{"formula": "Zr3Si5", "sg": "P-62m", "xc": "DFT-r2SCAN", "electron-phonon resistivity at 300 K [micro-ohm cm]": 55}
{"formula": "C2 Cd1 Si1 Zr4", "sg": "P-6m2", "xc": "DFT-PBEsol", "remark": "doubtful", "electron-phonon resistivity at 300 K [micro-ohm cm]": 48}
{"formula": "Ga1 Pd2 Pt1", "sg": "Fmmm", "xc": "DFT-PBEsol", "electron-phonon resistivity at 300 K [micro-ohm cm]": 24}
{"formula": "Mo1 N2 V1", "sg": "Amm2", "xc": "DFT-r2SCAN", "electron-phonon resistivity at 300 K [micro-ohm cm]": 15}
{"formula": "Cu1 Pt5 Zn2", "sg": "I4/mmm", "case": "cell parameters taken from Mg2Pt5Cu", "xc": "DFT-r2SCAN", "electron-phonon resistivity at 300 K [micro-ohm cm]": 13}
{"formula": "Au1 In2 Pd5", "sg": "I4/mmm", "xc": "DFT-r2SCAN", "electron-phonon resistivity at 300 K [micro-ohm cm]": 9}
{"formula": "Mo5 W1", "sg": "P4/mmm", "xc": "DFT-PBEsol", "electron-phonon resistivity at 300 K [micro-ohm cm]": 6}
{"formula": "L12 ZrRh3", "sg": "Pm-3m", "xc": "DFT-PBEsol", "electron-phonon resistivity at 300 K [micro-ohm cm]": 11}
{"formula": "Au1 C2 Ti4 Zn1", "sg": "P-6m2", "xc": "DFT-r2SCAN", "electron-phonon resistivity at 300 K [micro-ohm cm]": 54}
{"formula": "T′-lanthanum cuprate", "case": "(001)-plane biaxial strain: +2%, cell clamped out of plane", "xc": "DFT-PBEsol", "electron-phonon resistivity at 300 K [micro-ohm cm]": 49}
{"formula": "Au1 Cu1 Sn1", "sg": "I4mm", "xc": "DFT-r2SCAN", "electron-phonon resistivity at 300 K [micro-ohm cm]": 16}
{"formula": "C1 Zn1 Zr2", "sg": "R-3m", "xc": "DFT-PBEsol", "electron-phonon resistivity at 300 K [micro-ohm cm]": 22}
{"formula": "Ca1 Ir2 P1 Si1", "sg": "I4mm", "xc": "DFT-r2SCAN", "electron-phonon resistivity at 300 K [micro-ohm cm]": 18}
{"formula": "BaCaIr2N2", "sg": "P-4m2", "xc": "DFT-PBEsol", "electron-phonon resistivity at 300 K [micro-ohm cm]": 6}
{"formula": "Ba1 Ge2 La1 Ru2", "sg": "P4mm", "xc": "DFT-PBEsol", "electron-phonon resistivity at 300 K [micro-ohm cm]": 75}
{"formula": "Al8 Hf1 Ti3", "sg": "P3m1", "xc": "DFT-r2SCAN", "remark": "doubtful", "electron-phonon resistivity at 300 K [micro-ohm cm]": 31}
{"formula": "LaGa2", "sg": "I41/amd", "xc": "DFT-PBEsol", "electron-phonon resistivity at 300 K [micro-ohm cm]": 89}
{"formula": "Mg1 Pd5 Te1", "sg": "P4/mmm", "xc": "DFT-PBEsol", "electron-phonon resistivity at 300 K [micro-ohm cm]": 18}
{"formula": "Pd5Ag2Cu", "sg": "I4/mmm", "xc": "DFT-r2SCAN", "electron-phonon resistivity at 300 K [micro-ohm cm]": 5}
{"formula": "Mo1 Ni3", "sg": "P63/mmc", "xc": "DFT-PBEsol", "electron-phonon resistivity at 300 K [micro-ohm cm]": 30}
{"formula": "Nb1 Zn1", "sg": "P4/mmm", "xc": "DFT-PBEsol", "electron-phonon resistivity at 300 K [micro-ohm cm]": 12}
{"formula": "RhAl3", "sg": "Cmcm", "xc": "DFT-r2SCAN", "electron-phonon resistivity at 300 K [micro-ohm cm]": 12}
{"formula": "NiCuAl2", "sg": "Fm-3m", "xc": "DFT-PBEsol", "electron-phonon resistivity at 300 K [micro-ohm cm]": 6}
{"formula": "Mo1 N4 Ti2 V1", "sg": "P-6m2", "xc": "DFT-PBEsol", "electron-phonon resistivity at 300 K [micro-ohm cm]": 47}
{"formula": "Ag1 Au1 Ba1 Ca1", "sg": "F-43m", "xc": "DFT-r2SCAN", "electron-phonon resistivity at 300 K [micro-ohm cm]": 34}
{"formula": "Au1 Ga3 Mg3 Pd2", "sg": "P-62m", "xc": "DFT-PBEsol", "electron-phonon resistivity at 300 K [micro-ohm cm]": 14}
{"formula": "Pt1 V1", "sg": "P4/mmm", "xc": "DFT-PBEsol", "electron-phonon resistivity at 300 K [micro-ohm cm]": 12}
{"formula": "Mo3 Nb2 Zr1", "sg": "P4/mmm", "xc": "DFT-r2SCAN", "electron-phonon resistivity at 300 K [micro-ohm cm]": 13}
{"formula": "Ca1 Ir1 Ti1", "sg": "P4/nmm", "xc": "DFT-r2SCAN", "electron-phonon resistivity at 300 K [micro-ohm cm]": 93}
{"formula": "Al1 Pt2 Sc1", "sg": "P63/mmc", "case": "cell parameters taken from ScPt2Sn", "xc": "DFT-r2SCAN", "electron-phonon resistivity at 300 K [micro-ohm cm]": 29}
{"formula": "beta-tin", "case": "+1.5% [110] uniaxial strain", "xc": "DFT-PBEsol", "electron-phonon resistivity at 300 K [micro-ohm cm]": 10, "lab value": "unstrained Sn (body-centred tetragonal, I41/amd): resistivity = 11.5 μΩ cm (298 K)"}
{"formula": "Ba1 Pt1 Sn2", "sg": "R-3m", "xc": "DFT-r2SCAN", "electron-phonon resistivity at 300 K [micro-ohm cm]": 23}